Computed values

compound	system	functional	result
rutile stannic oxide	substitutional Pd on the Sn site, charge +1, spin 1/2, about C2v symmetry, nucleus: Sn with 6 O at 2.02 to 2.27 Å, 2.27 Å from the atom with the most spin, mean of 2 alike	r2SCAN on HSE06 geometries	integrated spin magnetization in the atom's Voronoi volume -0.004 electrons
bimolecular oxidative-addition reaction between RhCl(CO)2(g) and H2S(g) producing RhH(SH)Cl(CO)2(g)	-	ωB97X-D3(BJ)	entropy of activation at 298 K with respect to the free reactants (singlet channel, 1 bar standard state) -157.9 J/(mol K); ZPE contribution to ΔH‡ relative to the separated reactants on the singlet surface 3.7 kJ/mol